Q: What does HISS give for O-site F (F_O) in corundum (aluminum oxide) (μ_tot(q = 0) = 1 μB, μ_tot(q = -1) = 0 μB) (remark: one charge is never the lowest (negative U); it has rearranged away from the named sites; such values missed their lab check)?
A: The Franck–Condon energy EFC in final charge state 0, from the ground-state geometry of initial charge state -1 is 2.87 eV and the Franck–Condon energy EFC in final charge state -1, from the ground-state geometry of initial charge state 0 is 2.15 eV.

Task: estimate the transition-state theory with Eckart tunneling on ωB97M-V//ωB97X-D3(BJ) result for the gas-phase reaction Hf(MeCp)2(CH3)2 + Si(OH)(NH2)3 → Hf(OSi(NH2)3)(MeCp)2(CH3) + CH4 (second reactant: a molecular model of a silanol on nitride; surface modeled: silicon nitride) (remark: not checked against measurements).
Answer: log10 of the per-collision reaction probability at 100 °C in the high-pressure limit -9.5, log10 of the per-collision reaction probability at 200 °C in the high-pressure limit -9.3, log10 of the per-collision reaction probability at 300 °C in the high-pressure limit -9.2 and log10 of the per-collision reaction probability at 400 °C in the high-pressure limit -9.1

Task: estimate the r2SCAN result for an O atom (bonded to 3 In and 2 Zn; to 2 In and 2 Zn without the defect; 3.27 Å from the defect) at an O vacancy (charge +2; the missing O was bonded to 2 In and 1 Zn; nearest metals In at 2.1 Å, Zn at 2.4 Å, In at 3.0 Å, Zn at 3.0 Å and In at 3.2 Å) in In-Zn-O in the amorphous phase (In:Zn at. ratio 2:1) (remark: not checked against measurements; a learned potential made the glass; includes a lasting rearrangement of the glass; without the cell's charged background, about 0.2 eV higher per unit of positive charge; with the core hole its sign may differ).
Answer: O 1s XPS binding energy shift (initial-state approximation) referenced to the mean of all O sites in the defect-free film -0.04 eV and initial-state ΔBE(O 1s) vs. the same atom without the defect 0.17 eV

Q: What does DD-PBE0 on HSE06 geometries give for Nb on Hf's site next to a vacancy of O in monoclinic HfO2 (P21/c) (charge 0, spin 1/2, on the O site with 4 Hf at a mean 2.20 Å, about C1 symmetry, nucleus: O with 1 Nb at 2.04 Å and 2 Hf at 2.05 to 2.11 Å, 2.04 Å from the atom with the most spin) (remark: the sign means little, as η is near 1)?
A: The ¹⁷O quadrupole coupling constant is 1.53 MHz.

Q: What does r2SCAN+rVV10 give for a neutral In atom on Ga's site in clean GaAs(001)-c(4×4)β, strained by +3.0% in its plane (1.35 nm² surface cell)?
A: The avg. In-host bond length (In in atomic layer 3) is 2.68 Å, the mean In-host bond length, fifth atomic layer is 2.62 Å, the mean length of the In atom's bonds to the host (in the seventh atomic layer) is 2.62 Å and the mean host–In bond length for substitutional In in the ninth atomic layer is 2.62 Å.

Q: What does rev-vdW-DF2//r2SCAN+rVV10 give for the reaction O-SiH2Me* + O → O-SiH2(CH2)* + OH (hydrogen abstraction by a radical; following O-H* + SiH3Me → O-SiH2Me* + H2; the grafted Si is bonded to one O of the surface) on (101) face of α-cristobalite (SiO2) bearing 4.9 single silanols (≡Si–OH) per square nanometre (1.63 nm² supercell) (remark: not checked against measurements)?
A: The ΔE_rxn (separated reactants → separated products) is -0.13 eV.

Q: What does r2SCAN give for an O atom (bonded to 3 Ga; 3.87 Å from the defect) at interstitial H (charge -1; as a hydroxyl; nearest metals Zn at 2.3 Å, Ga at 2.4 Å, Ga at 2.5 Å, Zn at 2.6 Å and Ga at 3.3 Å) in amorphous Ga-Zn oxide (Ga:Zn = 2:1) (remark: such values missed their lab check; a learned potential made the glass; it may ionize in a larger cell; metals trap two of the electrons)?
A: The ¹⁷O C_Q is 4.92 MHz and the quadrupolar asymmetry is 0.20.

Task: estimate the PBEsol on r2SCAN geometries result for Ta-site Sb (Sb_Ta) in tantalum disilicide (#180) (chemical-potential range limited by precipitation of the pure elements or by vacancies forming spontaneously, without other compounds as competing phases) (remark: not checked against measurements).
Answer: solution energy of Sb under Ta-rich conditions, relative to bulk Sb 5.73 eV and solution energy of Sb under Si-rich conditions, relative to bulk Sb 3.98 eV

Q: What does r2SCAN+rVV10 give for cubic zinc-blende GaN with 4.17% of the cations substituted by Be and 4.17% by Ge (fully relaxed, single Ga44Be2Ge2N48 SQS) (remark: not checked against measurements)?
A: The a-axis length is 4.467 Å.

Q: What does HSE06 give for the Sc–vacancy complex (Sc_Ga–V_Ga) in gallium(III) nitride (lowest-energy configuration for each charge state) (remark: not checked against measurements)?
A: The defect relaxation volume in charge state -2 at EF = E_VBM is 8.8 Å3, the trace of the relaxation volume tensor for q = -2, EF at the CBM is -3.4 Å3, the strain derivative of the defect formation energy, dE_f/dε, for biaxial tension in the (001) plane, q = -2, EF at the VBM is -199 meV/%, the lowest slope of formation energy vs. tensile strain among defect orientations, uniaxial stress along [100], charge -2, Fermi level at the valence band maximum is -81 meV/% and the formation energy change per unit tensile strain under [100] uniaxial stress, highest value over orientations, q = -2, EF at the valence band maximum is -59 meV/%.

Task: estimate the r2SCAN result for a Br interstitial defect (Br_i) in cobalt monosilicide (#198) (lowest-energy site, Br coordinated by 3 Co and 3 Si, host Co pushed off lattice sites, Br from HBr with H2 released) (remark: not checked against measurements; the small cell strains the interstitial, raising its energy).
Answer: solution energy E_sol excluding zero-point energy 11.66 eV and heat of solution with zero-point correction 11.67 eV

Q: What does DD-r2SCAN + one-dimensional multiphonon theory with HSE06 coupling give for La-site Sn (Sn_La) in A-type lanthana (M_tot = 0 μ_B at q = +1, M_tot = 1 μ_B at q = 0, metastable state at q = 0) (remark: one charge is never the lowest (negative U); the carrier changes its orbital on the way; one vibration describes it poorly; from an extrapolated curve; other routes probably dominate; such values missed their lab check badly, and real capture can be far faster)?
A: The direct multiphonon electron capture cross-section at 300 K, charge state +1 is 1.7e-15 cm².

Task: estimate the r2SCAN result for Sn at the coincidence interface of Rh(111) with Ta-terminated WC-type TaN(0001) (one solute atom per 1.00 nm², matched at 16:13 surface cells, rotated by 13.9°, TaN strained by 1.5% and 1.5%) (remark: not checked against measurements; an idealized interface, with no sites tried inside the TaN).
Answer: min E_seg vs. substitutional solute in bulk Rh (E_seg < 0: segregation favored) -0.25 eV

Task: estimate the HSE06 result for the Ta–H complex (Ta_Hf–H_i) in ordered Hf0.5Zr0.5O2 (#7) (M_tot = 1 μ_B at q = +1, M_tot = 0 μ_B at q = 0, metastable state at q = +1) (remark: one charge is never the lowest (negative U); a lower electronic state was found; the host also self-traps holes; such energies were too low in their lab check).
Answer: classical (Franck-Condon) emission energy for radiative hole capture at charge 0 0.61 eV

Task: estimate the LAK on r2SCAN geometries result for an O atom (bonded to 1 Ga and 2 Zn; 3.07 Å from the defect) at an O vacancy (charge 0; the missing O was bonded to 1 Ga and 2 Zn; nearest metals Ga at 1.5 Å, Zn at 1.6 Å, Zn at 1.8 Å, Zn at 2.9 Å and Zn at 3.8 Å) in Ga-Zn-O in the amorphous phase (Ga:Zn at. ratio 1:1) (remark: such values missed their lab check; a learned potential made the glass).
Answer: ¹⁷O C_Q 4.50 MHz

Q: What does rev-vdW-DF2 give for the dissociation step *cyclo[CH2CH2CHCHCH] → *CpH + *H on the (110) surface of RuAl (Al/Ru-terminated)?
A: The breaking C-H bond distance at the TS is 1.53 Å, the magnitude of the imaginary frequency at the transition state in the rigid-slab approximation is 629 cm-1, the net atomic Bader charges summed over the adsorbate in the transition state is -0.63 e and the ZPE correction to Ea,fwd is -0.11 eV.

Task: estimate the DD-PBE0 on HSE06 geometries result for O on N's site next to O on N's site in h-BN (P63/mmc) (at the measured lattice, charge -1, spin 1/2, about C1 symmetry, nucleus: B with 1 O at 1.41 Å, 1 N at 1.58 Å and 1 B at 1.63 Å, with the most spin).
Answer: isotropic ¹¹B hyperfine coupling constant 18.8 MHz, b(¹¹B) (A∥ = a + 2b) 21.3 MHz and N↑ − N↓ in the atom's Voronoi cell 0.301 electrons

Q: What does r2SCAN give for H_i near the SiO2/Si0.5Ge0.5(001) interface, Si0.5Ge0.5 coherently strained to Si (0.9 Å into the amorphous SiO2 from interface 2, bonded to 1 O at charge +1, bonded to 1 Si at charge -1, Fermi level at the VBM of Si0.5Ge0.5, against H2 molecules) (remark: one site in one model; not checked against measurements)?
A: The formation energy (q = +1) is 1.23 eV and the formation energy (q = -1) is 1.38 eV.

Task: estimate the ωB97M-V/SMD//B3LYP-D4 with no outer waters result for [Ti(C7H5O3)(OH)(H2O)3]²⁺ dissolved in water (distorted octahedral, singlet, ligand bound by 1 carboxyl O and 1 phenolic O, protonated at carboxyl O; ligand, in any protonation state: salicylate).
Answer: Wiberg index for Ti bonding to the phenolic O of the ligand 0.98, Ti–O(carboxyl) Wiberg bond index 0.35, Ti–OH Wiberg bond index 1.25, lowest Ti–O(H2O) WBI 0.37 and Ti–H₂O Wiberg bond order (highest value) 0.42

Q: What does rev-vdW-DF2 give for an ordered monolayer of the alcohol C4H10O (R-OH → RO* + H*, R = butyl, H* on a surface anion) on wurtzite ZnO, clean (10-10) surface (remark: not checked against measurements; a small difference, which magnifies errors; at one density or more, protons moved, so the layer isn't quite the equation's product)?
A: The differential reaction energy per molecule from 2.98 to 3.98 molecules/nm² (negative = favorable) is -1.7 eV and the differential reaction energy per molecule from 3.98 to 4.47 molecules/nm² (negative = favorable) is -1.3 eV.

Q: What does r2SCAN ΔSCF on r2SCAN+rVV10 geometries give for a C atom (bonded to 3 H and Al; C-Al 1.95 Å) of intact adsorbed AlMe2Cl on pristine anatase TiO2(101) (adsorbed at an areal density of 0.86/nm²) (remark: not checked against measurements)?
A: The ΔBE(C 1s) vs. C bonded to 3 H and Al in AlMe2Cl(g) is -1.64 eV, the C 1s initial-state shift with respect to C bound to 3 H and Al in the gas-phase AlMe2Cl molecule is -0.58 eV and the ΔEFS for C 1s relative to C bonded to 3 H and Al in gaseous AlMe2Cl is -1.06 eV.

Task: estimate the DD-RSH-CAM result for Zn-site Pt (Pt_Zn) in indium gallium zinc oxide (#160) (remark: spin-orbit coupling matters here, and is left out; less sure for a partly filled d or f shell; the host's gap may be too wide).
Answer: (3+/2+) triple donor level above the valence band 1.08 eV

Q: What does PBEsol on r2SCAN+rVV10 geometries give for the W/o-Hf0.5Zr0.5O2/W stack in short circuit ((001)-oriented Pca2_1 film, (110)-oriented metal) (8 cation planes thick, ordered alloy, bcc W strained to fit the film, abrupt single-domain model, polarization counted from cubic fluorite, with Zr in place of all the outermost cations at its top interface, at the bottom electrode) (remark: the same calculation in r2SCAN+rVV10 missed its lab check; includes any change in the interface's bonding)?
A: The n-type Schottky barrier for P away from the electrode relative to P toward it is -0.44 eV.

Q: What does B3LYP-D4/C-PCM give for the second intermediate in the aqueous cleavage of the Si-O bond of Si(OH)3-OGe(OH)3 (a cluster model of SiGe's oxide) by H2F3⁻ (3 further explicit waters, etchant at 1 mol/L, associative path; at this point: adduct)?
A: The r(Si–O_leaving) is 1.854 Å, the new Si–F bond length is 1.704 Å and the angle subtended at the central atom by the added group and the leaving group is 178 deg.

Q: What does rev-vdW-DF2//r2SCAN+rVV10 give for the removal of one surface atom as CO(g) on diamond(100)-(2×1), with one H on each dimer atom, after adsorbing 2.0 O per nm² (1.01 nm² surface cell) (remark: not checked against measurements; a rebuilt layer, which a real surface needn't reach; an upper bound)?
A: The lowest removal energy found among the sites, with any ligands supplied by the surface is 3.38 eV.

Q: What does r2SCAN give for Bi on Zr's site in monoclinic ZrO2 (P21/c) (net spin 0 μB at charge +1 and 1 μB at charge 0) (remark: one charge is never the lowest (negative U); the host also self-traps holes; such barriers missed their lab check, and real ones can be far lower)?
A: The classical barrier for hole capture at charge state 0 (configuration-coordinate diagram) is 0.09 eV and the Marcus barrier height for hole trapping at the defect with charge 0 is 0.06 eV.

Task: estimate the r2SCAN result for a Zn atom (bonded to 4 O; 3.15 Å from the defect) at an O vacancy holding one H (charge -1; as H on metal; the missing O was bonded to 3 In and 1 Zn; nearest metals Zn at 1.7 Å, In at 1.9 Å, In at 2.7 Å, Zn at 3.1 Å and In at 3.2 Å) in a-In–Ga–Zn–O with cation ratio In:Ga:Zn = 5:1:6 (remark: such values missed their lab check; a learned potential made the glass; metals trap two of the electrons, and in HSE06 such forms are almost never as stable as charge +1).
Answer: C_Q(⁶⁷Zn) -16.0 MHz and quadrupolar asymmetry 0.88

Q: What does r2SCAN+rVV10 on rescaled r2SCAN geometries give for interstitial I in Al (Fm-3m) (I takes a site of Al and pushes that atom out, under 1 bar each of HI and H2, if no compound forms) (remark: not checked against measurements; the small cell strains the interstitial, raising its energy)?
A: The log₁₀ ceq (dissolved I atoms per host atom, T = 100 °C) is -90.7, the log₁₀ ceq (dissolved I atoms per host atom, T = 400 °C) is -52.0 and the log₁₀ ceq (dissolved I atoms per host atom, T = 800 °C) is -33.9.

Q: What does r2SCAN give for O at an interstitial site near the interface between (1-100)-oriented 4H-SiC and its SiO2 overlayer (depth 1.8 Å in 4H-SiC (interface 2), coordination 1C+1Si for q = +2, 3Si for q = -2) (remark: one site in one model; a metastable level in HSE06; includes a wider rearrangement of the stack; the same calculation in HSE06 missed its lab check)?
A: The Et − Ev (-1/-2), 4H-SiC is 1.81 eV.

Task: estimate the LDA result for monoclinic (P21/c) HfO2 with Al on 12.5% of the cation sites, Si on 6.25% of the cation sites and compensating vacancies on 3.12% of the O sites (stress-free, one quasi-random Hf26Al4Si2O62 cell) (remark: not checked against measurements).
Answer: ΔE relative to the polar Pca2_1 phase -76.6 meV per formula unit

Task: estimate the DD-PBE0 on HSE06 geometries result for Se on Si's site next to Sn on Si's site in diamond cubic Si (Fd-3m) (charge +1, spin 1/2, about C3v symmetry, nucleus: Si with 4 Si at 2.35 to 2.36 Å, 8.15 Å from the atom with the most spin, mean of 3 alike) (remark: probably depends on the cell's size; the isotropic part lacks core polarization).
Answer: isotropic part of the ²⁹Si hyperfine tensor -9.48 MHz and silicon-29 dipolar hyperfine coupling constant (A∥ − A_iso)/2 -0.20 MHz

Q: What does r2SCAN give for a Ga atom (bonded to 4 O; 3.27 Å from the defect) at interstitial H (charge -1; as H on metal; nearest metals In at 1.9 Å, In at 1.9 Å, Ga at 3.2 Å, Ga at 3.3 Å and Ga at 3.3 Å) in a-In–Ga–Zn–O with cation ratio In:Ga:Zn = 3:1:1 (remark: such values missed their lab check; a learned potential made the glass; usually not the lowest form at this charge; the sign means little, as η is near 1)?
A: The ⁷¹Ga quadrupole coupling C_Q (eQV_zz/h) is 22.3 MHz and the quadrupolar asymmetry is 1.